Calculated properties

MACE-MPA-0 (machine-learned potential) run on Ag2In in C2/m, no. 12 finished: volume = 19.9 Å3/atom
SevenNet-l3i5 (machine-learned potential) run on CrBrI2 in Cmcm (remark: not the ground state; doubtful: it includes the strain energy of another functional's geometry) finished: energy relative to the Ama2 phase = -18.69 meV/atom
DFT-HSE06 run on Ba3O4Pb in Cmmm, no. 65 finished: electron band mass = 0.56 mₑ
DFT-r2SCAN run on GaSrZn3 in I4mm, no. 107, biaxially strained by +1.5% in the (110) plane finished: unit-cell parameter a = 4.356 Å, unit-cell parameter c = 10.77 Å, ρ_calc = 5.751 g/cm3, mean nearest-neighbour distance = 2.724 Å, shortest Ga–X distance (X in the first shell) = 2.577 Å, longest Ga bond length in the first coordination shell = 2.609 Å
DFT-PBEsol run on C6Cu3FeN6 in P-31m, no. 162, lattice fixed to that of FeAg3C6N6 finished: mean nearest-neighbour distance = 1.358 Å, average of the 2 shortest interatomic distances from the Cu site = 1.857 Å
r2SCAN+rVV10 run on ReTe2 (rhenium ditelluride) in P-6m2, no. 187, lattice fixed to that of WTe2 (remark: doubtful) finished: magnetic moment = 0.33 μB/atom
HSEsol run on TiO2 in P42/mnm, on the lattice of SnO2 finished: computed energy band gap = 2.84 eV; vs measured: unstrained TiO2 (rutile, P42/mnm): band gap = 3.05 eV (298 K)
DFT-r2SCAN run on Cu2HgS2Se2Sn in Ama2, no. 40 finished: volume = 22.9 Å3/atom
r2SCAN+D3(BJ) run on AgAuCl4 (silver tetrachloroaurate) in C2/m, no. 12, +4.5% strain applied along the [001] axis finished: computed energy band gap = 0.59 eV
DFT-r2SCAN run on Dy2Pd3Si4Zn in P-4m2, no. 115 finished: near-Fermi-level density of states (DOS, window half-width ≈ 0.2 eV) = 0.773 states/eV per atom, spin polarisation in the vicinity of the Fermi level = -60.94 %, max. atomic spin moment ms = 4.743 Bohr magnetons
PET-OMat-S (machine-learned potential) run on GaAl5B2N8 in P3m1 finished: formation energy from the elements = -1.05 eV/atom
r2SCAN-L run on CoPtW2 in Pmmm, no. 47 finished: magnetic moment = 0.18 μB/atom